Calculated properties

compound, symmetry, system, functional, remark, result
NiAgIn4, P4/mmm, -, r²SCAN, -, density of states within about 0.2 eV of the Fermi level 0.351 states/eV per atom
monoclinic HfZr3B4, Cm, -, HSEsol, -, density of states within about 0.2 eV of the Fermi level 0.413 states/eV per atom
tetragonal Ba2CuAuO4, P4/mmm, (100) plane strained biaxially by -2%, GGA-PBEsol, without LO-TO splitting, highest zone-center phonon 643 cm⁻¹
tetragonal Al3As2Sb, I-4m2, "+2.25% (110) biaxial strain, out-of-plane dimension fixed", GGA-PBEsol, -, "energy relative to the unstrained cell 10.82 meV/atom; mean in-plane stress, positive in tension 2.981 GPa"
orthorhombic N, Immm, pressure: 1.5 GPa, MACE-MPA-0+D3(BJ) (machine-learned potential), doubtful: it relaxed to a cell whose proportions differ from the given one's by over 8%, volume 19.2 Å³ per atom
cubic CoCu4Sn, F-43m, -, PET-OMat-S (machine-learned potential), not the ground state, lowest optical phonon at the zone centre (negative if imaginary) 27.46 cm⁻¹
rhombohedral Pb2MgSnTe4, R3m, (11-20) plane strained biaxially by -2%, GGA-PBEsol, without LO-TO splitting, highest zone-center phonon 217 cm⁻¹
tetragonal CsK2AsO4, I-42m, -, LDA, -, bulk modulus 43 GPa
orthorhombic Sc3Zr2TiCo6, Cmmm, (001) plane strained biaxially by -1.2%, PBEsol+DMFT, -, computed band gap 0.00 eV
cubic TiIrRhCd, F-43m, -, vdW-DF3-opt2, -, computed band gap 0.00 eV
TaPd5, Cmmm, -, GGA-PBEsol, -, elastic Debye temperature 352.3 K
Sn5Ge4Si, Imm2, at 2 GPa, SG4, -, density of states within about 0.2 eV of the Fermi level 0.089 states/eV per atom
orthorhombic MgZnTe2, Pmc21, -, GGA-PBEsol, -, volume 30.6 Å³ per atom
rhombohedral Al4C3, -, (10-10) plane strained biaxially by -2%, GGA-PBEsol, -, "energy relative to the unstrained cell 10.89 meV/atom; mean in-plane stress, positive in tension -7.635 GPa"
hexagonal Ti3Mo3Ge2Si, P-62m, [0001] axis strained uniaxially by +1%, HSE, -, lowest optical phonon at the zone centre (negative if imaginary) 112.1 cm⁻¹
MgSe, P3m1, -, r²SCAN, without LO-TO splitting, highest zone-center phonon 332 cm⁻¹
TlSbF4, C2, +1% biaxial strain in the (001) plane, r²SCAN, without LO-TO splitting, highest zone-center phonon 516 cm⁻¹
trigonal MgPb2Se3, P-3m1, (0001) plane strained biaxially by +2.4%, GGA-PBEsol, -, lowest optical phonon at the zone centre (negative if imaginary) 48.85 cm⁻¹; mean lattice thermal conductivity at 300 K 0.949 W/(m K); lattice thermal conductivity across the c axis at 300 K 0.891 W/(m K); lattice thermal conductivity along the c axis at 300 K 1.065 W/(m K); mean lattice thermal conductivity at 300 K with a single isotope of each element 0.951 W/(m K)
cubic TiPdZn2, F-43m, -, PET-MAD-S 1.6 (machine-learned potential), -, lowest optical phonon at the zone centre (negative if imaginary) 133.8 cm⁻¹
Zr3Ir2CuAl3, P-62m, -, LDA, -, density of states within about 0.2 eV of the Fermi level 0.368 states/eV per atom
trigonal Mg2Ir3Sb, P-3m1, -, vdW-DF-cx, -, volume 15.4 Å³ per atom
orthorhombic InAl2NP2, Imm2, pressure: 4 GPa, HSE, -, computed smallest direct gap 1.929 eV
monoclinic IrSbP, P21/c, "+3% (001) biaxial strain, out-of-plane dimension fixed", GGA-PBEsol, doubtful, mean electronic relative permittivity 21.79; long-wavelength refractive index (mean over directions) 4.668
BaBi2ZrO6, R-3, at 4.5 GPa, r²SCAN, -, static dielectric constant 57.7